At the r2SCAN+rVV10 level, AuHg2 [No. 194] shows a D_calc of 15.78 g/cc, a cohesive energy of the solid of 1.68 eV/atom and a total density of states (TDOS) at EF of 0.29 per eV per atom.

At the r2SCAN meta-GGA level, Ni5Zn3Ga2 [No. 65] shows a D_calc of 8.92 g/cc, a ΔE vs. competing phases of 6 meV/atom, a cohesive energy of the solid of 3.65 eV/atom and a total density of states (TDOS) at EF of 0.42 per eV per atom.

At the r2SCAN+rVV10 level, La2Bi4O9 [No. 5] shows a D_calc of 8.40 g/cc, a ΔE vs. competing phases of 48 meV/atom and a cohesive energy of the solid of 5.10 eV/atom.

At the r2SCAN meta-GGA level, Co4GaGe3 [R3] shows a D_calc of 8.87 g/cc, a ΔE vs. competing phases of 39 meV/atom, a cohesive energy of the solid of 4.26 eV/atom and a total density of states (TDOS) at EF of 0.19 per eV per atom.

At the r2SCAN meta-GGA level, rocksalt strontium oxide shows a D_calc of 5.01 g/cc, a ΔE vs. competing phases of -120 meV/atom and a cohesive energy of the solid of 5.29 eV/atom. As measured, it has a density of 5.1 g/cm³ (cubic, 298 K) and a cohesive energy of 1002 kJ/mol (heats of formation).

At the r2SCAN meta-GGA level, Cs6K6Ge8Ta6Si4O45 [C2] shows a D_calc of 4.71 g/cc, a ΔE vs. competing phases of 38 meV/atom and a cohesive energy of the solid of 5.60 eV/atom.

According to r2SCAN meta-GGA, Ti2W11Al [Cmmm] (no spin) has a D_calc of 16.14 g/cc, a cohesive energy of the solid of 7.21 eV/atom and a total density of states (TDOS) at EF of 0.644 per eV per atom.

At the r2SCAN+U+rVV10 level, Cr4O5F2 [No. 15] shows a D_calc of 4.74 g/cc.

At the r2SCAN meta-GGA level, Ni3InC [Cmcm] shows a D_calc of 8.34 g/cc, a ΔE vs. competing phases of 131 meV/atom, a cohesive energy of the solid of 4.76 eV/atom and a total density of states (TDOS) at EF of 0.40 per eV per atom.

At the r2SCAN meta-GGA level, LiAgCu2HfTe2S2 [Cmm2] shows a D_calc of 5.74 g/cc, a ΔE vs. competing phases of 115 meV/atom and a cohesive energy of the solid of 3.97 eV/atom.

According to r2SCAN meta-GGA, Ir2Pt3 [R-3m] has a D_calc of 21.67 g/cc, a ΔE vs. competing phases of 15 meV/atom, a cohesive energy of the solid of 6.24 eV/atom and a total density of states (TDOS) at EF of 1.23 per eV per atom.

According to rev-vdW-DF2, PtSeI [No. 59] has a D_calc of 8.26 g/cc, a ΔE vs. competing phases of 32 meV/atom and a total density of states (TDOS) at EF of 0.31 per eV per atom.